DFT results

Compound & Space group & Functional & Remark & Result \\
\hline
Al$_{5}$CuTe$_{8}$ & C2, no. 5 & r2SCAN+rVV10 & - & highest phonon frequency 363 cm-1; highest longitudinal phonon frequency at gamma 361 cm-1; mean phonon frequency 168 cm-1; Debye temperature of the mean phonon frequency 322 K; widest phonon gap 76 cm-1; zero point energy 31.2 meV/atom \\
Ag$_{3}$F$_{3}$O$_{3}$Se & R3, no. 146 & r²SCAN & may be too low, without LO-TO splitting & highest phonon frequency 722 cm-1 \\
Ag$_{3}$AsF$_{12}$ & P$\bar{1}$, no. 2 & r²SCAN & may be too low, without LO-TO splitting & highest phonon frequency 722 cm-1 \\
SV & P6$_{3}$/mmc, no. 194 & r²SCAN & - & highest phonon frequency 372 cm-1; mean phonon frequency 243 cm-1; Debye temperature of the mean phonon frequency 466 K; widest phonon gap 30 cm-1; zero point energy 45.2 meV/atom; isochoric specific heat at 298 K 0.532 J/(g K) \\
Co$_{3}$O$_{6}$Y & C2/m, no. 12 & r2SCAN+U & - & highest phonon frequency 713 cm-1; highest longitudinal phonon frequency at gamma 713 cm-1; mean phonon frequency 436 cm-1; Debye temperature of the mean phonon frequency 836 K; widest phonon gap 29 cm-1; zero point energy 81.1 meV/atom \\
CGeLa$_{2}$O$_{7}$ & P$\bar{1}$, no. 2 & r²SCAN & - & highest phonon frequency 1517 cm-1; highest longitudinal phonon frequency at gamma 1517 cm-1; mean phonon frequency 432 cm-1; Debye temperature of the mean phonon frequency 828 K; widest phonon gap 279 cm-1; zero point energy 80.3 meV/atom \\
half-Heusler CoNbSn & - & r²SCAN & - & highest phonon frequency 315 cm-1; highest longitudinal phonon frequency at gamma 315 cm-1; mean phonon frequency 195 cm-1; Debye temperature of the mean phonon frequency 374 K; widest phonon gap 10 cm-1; zero point energy 36.3 meV/atom \\
LiCuF4 & P21/c & r²SCAN & - & highest phonon frequency 680 cm-1; highest longitudinal phonon frequency at gamma 680 cm-1; mean phonon frequency 303 cm-1; Debye temperature of the mean phonon frequency 581 K; widest phonon gap 81 cm-1; zero point energy 56.4 meV/atom \\
MgTa2O6 & P321 & r²SCAN & - & highest phonon frequency 892 cm-1; mean phonon frequency 392 cm-1; Debye temperature of the mean phonon frequency 752 K; widest phonon gap 114 cm-1; zero point energy 72.9 meV/atom; isochoric specific heat at 298 K 0.342 J/(g K) \\
AlBiCl$_{4}$Se & I$\bar{4}$, no. 82 & r2SCAN+rVV10 & - & highest phonon frequency 531 cm-1; highest longitudinal phonon frequency at gamma 531 cm-1 \\
Ge$_{3}$W$_{5}$ & I4/mcm, no. 140 & r²SCAN & - & highest phonon frequency 317 cm-1; mean phonon frequency 157 cm-1; Debye temperature of the mean phonon frequency 302 K; widest phonon gap 0 cm-1; zero point energy 29.2 meV/atom; isochoric specific heat at 298 K 0.166 J/(g K) \\
CSeY$_{2}$ & R$\bar{3}$m, no. 166 & r²SCAN & may be too low, without LO-TO splitting & highest phonon frequency 530 cm-1 \\
Ba$_{2}$Bi$_{2}$O$_{2}$S$_{3}$ & C2/m, no. 12 & r2SCAN+rVV10 & - & highest phonon frequency 592 cm-1; highest longitudinal phonon frequency at gamma 592 cm-1; mean phonon frequency 183 cm-1; Debye temperature of the mean phonon frequency 351 K; widest phonon gap 172 cm-1; zero point energy 34.0 meV/atom \\
GaMg$_{3}$Ni$_{2}$ & Fd$\bar{3}$m, no. 227 & r²SCAN & - & highest phonon frequency 315 cm-1; mean phonon frequency 198 cm-1; Debye temperature of the mean phonon frequency 379 K; widest phonon gap 0 cm-1; zero point energy 36.8 meV/atom; isochoric specific heat at 298 K 0.531 J/(g K) \\
Ba$_{2}$H$_{7}$O$_{7}$Tl & C2/c, no. 15 & r²SCAN & - & highest phonon frequency 3779 cm-1; highest longitudinal phonon frequency at gamma 3779 cm-1; mean phonon frequency 820 cm-1; Debye temperature of the mean phonon frequency 1573 K; widest phonon gap 2113 cm-1; zero point energy 152.5 meV/atom \\
O$_{19}$Ru$_{4}$Sr$_{7}$ & C2/m, no. 12 & r²SCAN & may be too low, without LO-TO splitting & highest phonon frequency 757 cm-1 \\
IrNaO$_{6}$Sm$_{2}$ & P2$_{1}$/c, no. 14 & r²SCAN & - & highest phonon frequency 687 cm-1; mean phonon frequency 322 cm-1; Debye temperature of the mean phonon frequency 617 K; widest phonon gap 19 cm-1; zero point energy 59.8 meV/atom; isochoric specific heat at 298 K 0.325 J/(g K) \\
LiGdO2 & Pnma & r²SCAN & - & highest phonon frequency 684 cm-1; highest longitudinal phonon frequency at gamma 683 cm-1; mean phonon frequency 324 cm-1; Debye temperature of the mean phonon frequency 622 K; widest phonon gap 0 cm-1; zero point energy 60.3 meV/atom \\
cubic perovskite Cl$_{3}$MnRb & - & r2SCAN+U & - & highest phonon frequency 295 cm-1; highest longitudinal phonon frequency at gamma 284 cm-1 \\
In$_{2}$MgO$_{6}$V & P1, no. 1 & r2SCAN+U & - & highest phonon frequency 743 cm-1; highest longitudinal phonon frequency at gamma 743 cm-1; mean phonon frequency 359 cm-1; Debye temperature of the mean phonon frequency 689 K; widest phonon gap 31 cm-1; zero point energy 66.8 meV/atom \\
Cl$_{6}$Cs$_{2}$Pb & Fm$\bar{3}$m, no. 225 & r2SCAN+rVV10 & - & highest phonon frequency 284 cm-1; highest longitudinal phonon frequency at gamma 280 cm-1; mean phonon frequency 125 cm-1; Debye temperature of the mean phonon frequency 240 K; widest phonon gap 64 cm-1; zero point energy 23.3 meV/atom \\
Cu$_{2}$GaMnS$_{4}$ & I$\bar{4}$2m, no. 121 & r²SCAN & - & highest phonon frequency 351 cm-1; mean phonon frequency 209 cm-1; Debye temperature of the mean phonon frequency 402 K; widest phonon gap 63 cm-1; zero point energy 38.9 meV/atom; isochoric specific heat at 298 K 0.475 J/(g K) \\
BaLa$_{2}$O$_{5}$Pd & P4/mbm, no. 127 & r²SCAN & - & highest phonon frequency 663 cm-1; mean phonon frequency 257 cm-1; Debye temperature of the mean phonon frequency 492 K; widest phonon gap 109 cm-1; zero point energy 47.7 meV/atom; isochoric specific heat at 298 K 0.319 J/(g K) \\
F$_{3}$NbO & Aem2, no. 39 & r2SCAN+rVV10 & - & highest phonon frequency 1037 cm-1; highest longitudinal phonon frequency at gamma 1036 cm-1; mean phonon frequency 325 cm-1; Debye temperature of the mean phonon frequency 624 K; widest phonon gap 59 cm-1; zero point energy 60.5 meV/atom \\